Within r²SCAN ΔSCF, a W atom (bonded to 1 N at 1.90 Å and 9 W at 2.66 to 3.40 Å; bonded to the added N; in the electrode's outer plane that the polarization points away from) at N on O's site (1.8 Å into the orthorhombic Hf0.5Zr0.5O2 from the electrode's outer plane that the polarization points away from) in a stack of W(001)/orthorhombic Hf0.5Zr0.5O2/W(001) stack (remark: atoms' shifts narrowly missed their lab check; one small model of the interface) is found to have a W 4f core-level shift relative to the same atom in the defect-free structure of 0.17 eV.